At the PBEsol level, Cd substituting for Zn in MgZnSnGeO6 (R3) (1 in 4) shows an a of 5.178 Å, a unit cell dimension c of 14.03 Å, a doped-site bond distance d_avg, averaged over the 3 nearest neighbours of 2.141 Å and a relative change in volume per atom of 2.069 %.
At the HSE06@PBE level, SnC3O8 (C2) shows a calculated widest gap in the density of states around EF of 4.810 eV and a calculated highest occupied to lowest unoccupied eigenvalue gap of 4.810 eV.
According to PBE, a neutral In vacancy (site 1 of 2) in In2Al5P7 (Cm) (42-atom cell, from the pure elements) has a formation energy E_f of 3.59 eV.
According to rVV10, GeTiO3 (No. 148) has a calculated energy gap of 1.35 eV.